| compound | space group | system | functional | remark | result |
|---|---|---|---|---|---|
| 4H-carborundum | - | substitutional Cl on the C site neighboring substitutional P on the Si site, 4H polytype, charge 0, on the C site with 4 Si at 1.88 to 1.90 Å and the Si site with 4 C at 1.89 to 1.90 Å, atom: Cl with 3 Si at 2.18 to 2.61 Å and 1 P at 2.74 Å, part of the defect | PBEsol ΔSCF on r2SCAN geometries | such values missed their lab check, which had only other elements | core-level Cl 2p binding-energy shift (relative to Cl on C's site at charge +3) -2.11 eV |
| zinc-blende ZnS | F-43m | Cl on S's site next to a vacancy of Zn, charge -1, atom: Cl with 3 Zn at 2.44 Å, part of the defect | HSE06 ΔSCF on r2SCAN geometries | such values missed their lab check, which had only other elements | core-level Cl 2p binding-energy shift (relative to Cl on S's site at charge +1) -1.07 eV |